Calculations on the (100) surface of MgRh6Al5 (Immm) (ending in MgRh6Al5 over MgRh6Al5) with r2SCAN yield a surface energy of 2.1 J/m2.
With r2SCAN, we obtain for the (311) surface of CaGe(PO4)2 (C2/c) (ending in O over half a plane of O and O) a surface energy of 0.7 J/m2.
With r2SCAN, we obtain for the (0 0 1) surface of Sr2CuGaO3S (No. 129) (O-terminated, with Sr beneath) a surface energy of 0.8 J/m2.
Calculations on the (1 0 0) surface of Y3Au3Sb4 (No. 220) (terminated by a half layer of Y2Au2, with 2 Sb beneath) with r2SCAN yield a surface energy of 1.0 J/m2.
With r2SCAN+rVV10, we obtain for the (0 0 1) surface of HgCN2 (No. 14) (N-terminated, with N and C beneath) a surface energy of 0.2 J/m2.
Calculations on the (10-11) surface of Y2RhSi3 (No. 194) (Rh-terminated, with 3 Si and 4 Y beneath) with r2SCAN yield a surface energy of 1.4 J/m2.
Calculations on the (10-12) surface of SrMg2P2 (No. 164) (P-terminated, with Mg beneath) with r2SCAN yield a surface energy of 0.9 J/m2.
With r2SCAN+rVV10, we obtain for the (0 1 -1) surface of C7H8CuIN2O (No. 2) (terminated by H (out of OH2), with OH (out of OH2) and CH beneath) a surface energy of 0.1 J/m2.
Calculations on the (0 0 1) surface of LaNiBN (No. 129) (N-terminated, with La beneath) with r2SCAN yield a surface energy of 1.0 J/m2.
Calculations on the (10-10) surface of Ag3Co(CN)6 (No. 162) (terminated by a half layer of Ag, with 2 N beneath) with r2SCAN yield a surface energy of 0.2 J/m2.
With r2SCAN, we obtain for the (0 0 1) surface of HfAu4In (No. 12) (terminated by a half layer of In, with Au beneath) a surface energy of 0.9 J/m2.
With r2SCAN+U, we obtain for the (1 0 0) surface of BaMnF4 (No. 36) (terminated by a half layer of BaMnF4, with BaMnF4 beneath) a surface energy of 0.6 J/m2.
With r2SCAN+U, we obtain for the (0 0 1) surface of Ruddlesden-Popper Sr2MnO4 (O-terminated, with Sr beneath) a surface energy of 0.7 J/m2.
With r2SCAN, we obtain for the (001) surface of Y2Si2O7 (P21/m) (ending in 2 O over Si) a surface energy of 1.1 J/m2.
Calculations on the (10-11) surface of CaAl2Si2-type BaMg2As2 (No. 164) (Mg-terminated, with As beneath) with r2SCAN+rVV10 yield a surface energy of 0.6 J/m2.
With r2SCAN, we obtain for the (1 0 0) surface of La2Mg4CoCu (No. 38) (terminated by a half layer of LaCo, with Mg beneath) a surface energy of 0.8 J/m2.
Calculations on the (1 1 0) surface of HfRh (No. 221) (HfRh-terminated, with HfRh beneath) with r2SCAN yield a surface energy of 1.6 J/m2.
With r2SCAN+rVV10, we obtain for the (1 -1 0) surface of AgP15 (No. 2) (AgP3-terminated, with 2 P beneath) a surface energy of 0.2 J/m2.
With r2SCAN+rVV10, we obtain for the (110) surface of Ba2Al2S5 (C2/c) (ending in S over Ba) a surface energy of 0.7 J/m2.
With r2SCAN, we obtain for the (0 0 1) surface of Y2IrGe2 (No. 12) (YGe-terminated, with YIr beneath) a surface energy of 1.1 J/m2.
Calculations on the (1 1 6) surface of CuIn2PSe2 (No. 119) (Se-terminated, with CuIn2P beneath) with r2SCAN+rVV10 yield a surface energy of 0.7 J/m2.
Calculations on the (0 1 1) surface of LaZn2 (No. 74) (La-terminated, with Zn beneath) with r2SCAN yield a surface energy of 0.8 J/m2.
Calculations on the (1 0 0) surface of Ca4Al2Si2O11 (No. 5) (terminated by a half layer of O, with Ca beneath) with r2SCAN yield a surface energy of 1.4 J/m2.
With r2SCAN, we obtain for the (1 0 0) surface of GdAg2In (No. 225) (terminated by a half layer of Ag, with GdIn beneath) a surface energy of 1.2 J/m2.
Calculations on the (110) surface of FeCo (Fd-3m) (ending in FeCo over FeCo) with r2SCAN yield a surface energy of 2.5 J/m2.
With r2SCAN, we obtain for the (1 1 0) surface of CaSn2O4 (No. 74) (terminated by a half layer of Sn, with O beneath) a surface energy of 0.8 J/m2.
With r2SCAN, we obtain for the (001) surface of BaMo2TeO9 (P21) (ending in O over Te) a surface energy of 0.4 J/m2.
Calculations on the (1 1 0) surface of Hg2P3Cl (No. 15) (P-terminated, with Hg beneath) with r2SCAN yield a surface energy of 0.5 J/m2.
Calculations on the (100) surface of Ti6CN2 (P42/mnm) (ending in 3 Ti over CN2) with r2SCAN yield a surface energy of 3.0 J/m2.
Calculations on the (10-10) surface of NiPt2O6 (No. 162) (terminated by a half layer of NiO2, with PtO2 beneath) with r2SCAN yield a surface energy of 1.6 J/m2.
Calculations on the (01-18) surface of Sc4Pd2AuZn (R-3m) (ending in Pd over Sc4AuZn) with r2SCAN yield a surface energy of 1.3 J/m2.
With r2SCAN, we obtain for the (1 0 1) surface of Mn3GeC (No. 140) (terminated by a half layer of C, with Mn beneath) a surface energy of 1.8 J/m2.